DFT results

- C6H8F4Hg2N2 (P-1): DD-RSH-CAM calculated band gap Eg 5.7 eV
- BaCuSeO6 (P312, no. 149), at the lattice parameters of BaCuTeO6: PBEsol+SOC DOS within ~0.2 eV of EF 0.603 states/eV per atom
- ordered Zn0.375Cd0.625S (Pm, no. 6): PET-OMAD-S (machine-learned potential) volume per atom 23 A^3/atom
- InGa3SbAs3 (P3m1, no. 156): r2SCAN meta-GGA ΔHf -0.3 eV/atom
- MnIr2Sn4 (R-3m, no. 166): BEEF-vdW (remark: not the ground state) ΔHf -0.1 eV/atom
- SnGe2STe2 (P-3m1): GGA-PBEsol volume per atom 25 A^3/atom
- Sn2CuO3 (Pmmn): HSE06+D3(BJ) calculated band gap Eg 0.0 eV
- Bi2O2S (Pnnm), +0.5% biaxial strain in the (100) plane: GGA-PBEsol volume per atom 17 A^3/atom
- Ir2SnPb7 (Cm), +1.5% biaxial strain in the (001) plane: r2SCAN meta-GGA distance from Sn to its farthest first-shell neighbor 2.726 Å, perpendicular strain ε⊥ along the (001) normal -1.056 %
- Ti2Ir5Mn (Amm2, no. 38): GGA-PBEsol calculated band gap Eg 0.0 eV
- Rh4AgCu (Amm2, no. 38): r2SCAN meta-GGA ΔHf 0.2 eV/atom
- Au2AgCu2Zn2 (C2/m, no. 12): DFT-LDA DOS within ~0.2 eV of EF 0.278 states/eV per atom
- BaPdS2 (Cmcm, no. 63): HSE06 hybrid DFT distance from Ba to its farthest first-shell neighbor 3.434 Å
- Sr2ZrTaO6 (Fm-3m, no. 225), -1% strain applied along the [110] axis: HSE12s calculated band gap Eg 0.0 eV
- IrRu4Ag (P3m1), on the lattice of IrCo4Ag: r2SCAN meta-GGA DOS within ~0.2 eV of EF 0.736 states/eV per atom, modulus of rigidity (Hill average) 198.7 GPa, modulus of elasticity (Hill average) 524.9 GPa, elastic modulus C11 825.6 GPa, elastic modulus C12 336.5 GPa, elastic modulus C13 307.1 GPa
- MgTlO6Br (P312, no. 149), at the lattice parameters of MgTlO6I: SCAN calculated band gap Eg 0.0 eV